Computed values

## MnAgOF₃ (P2₁)
DFT-r2SCAN results
magnetic moment: 0.50 μB per atom

## Hf2NbTiO8 (P-42m), -0.8% uniaxial strain along [001]
DFT-PBE results
magnetic moment: 0.08 μB per atom